1. Ge6SiC (P3m1): PBE cell parameter a 3.857 Å, cell parameter along the c axis 12.70 Å, calculated density 4.828 g/cc, mean nearest-neighbour distance 2.289 Å, shortest interatomic contact 1.999 Å
2. CdHgZnTe3 (Imm2): r2SCAN hole conductivity effective mass (directional harmonic mean) 0.134 m0
3. RhCo (11-20) (R-3m), 6.6 Å film: PBE specific surface energy 2.20 J/m²
4. TiNiSi2 (Pmn21): LDA cell volume per atom 12.3 Å³/atom
5. diamond cubic Sn, substitutional P dopant (PSn), 1 in 32: LDA (remark: doubtful) substitutional energy 0.65 eV
6. AlIn3 (I4/mmm): LDA near-Fermi-level density of states (DOS, window half-width ≈ 0.4 eV) 0.407 states/eV per atom
7. ordered Rb0.5Na0.5F (110) (P4/mmm), 13.2 Å film: LDA theoretical Eg 4.52 eV
8. In2GaP3 (100) (I-4m2), 10.1 Å film: PBEsol+D3(BJ) ionization energy 5.02 eV
9. Cd2Zn2SeTe3 (R3m): Stillinger-Weber (force field) (remark: without LO-TO splitting) highest phonon wavenumber at q = 0 (without LO–TO splitting) 273 cm⁻¹
10. ordered LiCl0.5Br0.5 (P4/mmm): PBE cell parameter a 3.780 Å, cell parameter along the c axis 5.328 Å
11. α-SnO, isolated sheet, 1 layer: PBE+D3 conduction band minimum below the vacuum level 2.33 eV [experiment: SnO (P4/nmm): electron affinity = 3.8 eV (printed film about 4 nm thick, UPS)]
12. Ir3Ni2 (C2/m): SevenNet-l3i5 (machine-learned potential) bulk modulus B 255 GPa
13. InGa2N3 (010) (Cm), 15.0 Å film: PBE theoretical Eg 0.71 eV
14. zinc-blende AlAs (110), 6.0 Å film: HSE06 theoretical direct band gap 1.158 eV [experiment: bulk AlAs (F-43m): smallest direct gap = 3.0 eV (298 K)]
15. tetragonal SrTiO3 (I4/mcm): PBEsol cell parameter a 5.487 Å, cell parameter along the c axis 7.809 Å, calculated density 5.184 g/cc, mean nearest-neighbour distance 2.084 Å, average bond length from Sr to its 12 closest atoms 2.752 Å [experiment: a = 5.51, c = 7.798 Å (tetragonal, below 105 K); SrTiO3 (phase not stated): density = 5110 kg/m³, or 5.11 g/cm³ (single crystal, cubic m3m)]
16. Li2ClF (P4/mmm): PBE calculated density 2.149 g/cc, mean nearest-neighbour distance 2.320 Å, average bond length from F to its 6 closest atoms 2.364 Å, average bond length from Cl to its 6 closest atoms 2.364 Å
17. ordered Sn0.5Ge0.5O2 (P21/c): rigid-ion Morse (force field) cell volume per atom 10.0 Å³/atom
18. Nb2Mo3W (P3m1): PET-MAD-S 1.6 (machine-learned potential) bulk modulus B 171 GPa
19. ordered Rb0.5K0.5Cl (P4/mmm): LDA cell parameter a 4.420 Å, cell parameter along the c axis 6.250 Å
20. ordered Si0.125Ge0.875 (Amm2), neutral Ge-site vacancy (VGe) (site 4 of 5), 32-atom cell, Si-rich: rSCAN (remark: doubtful: it includes the strain energy of another functional's geometry) E_f 3.07 eV
21. PtPdGeSi (100) (Pmn21), 7.1 Å film: PW91 near-Fermi-level density of states (DOS, window half-width ≈ 0.2 eV) 0.394 states/eV per atom
22. Zr2Ni (I4/mcm): PBEsol cell parameter a 6.423 Å, cell parameter along the c axis 5.144 Å, calculated density 7.546 g/cc, mean nearest-neighbour distance 2.675 Å, shortest interatomic contact 2.572 Å [experiment: a = 6.47, c = 5.24 Å (CuAl2 type, X-ray diffraction), density = 7.234 g/cm³ (single crystal, 293 K)]
23. L10-ordered MnGa, Mo dopant on a Mn site (MoMn), under +1.5% of biaxial strain in the (001) plane, 6.25% Mo: PBEsol near-Fermi-level density of states (DOS, window half-width ≈ 0.4 eV) 0.554 states/eV per atom, spin polarization near the Fermi level -27.25 %, total magnetic moment per cell 37.36 μB, largest local spin magnetic moment μ_spin 2.509 μB
24. rock-salt ZrN (Fm-3m), C substituting for N, 1 in 16: r2SCAN substitutional energy 1.42 eV